Calculated properties

DFT-HSE06 gives a sheet of Cr3CoS4Br4 (-1.2% uniaxial strain along a shortest lattice vector) an electron affinity χ of 5.6 eV.